Task: estimate the LAK result for a two-dimensional structure of GeP.
Answer: ionization energy 5.99 eV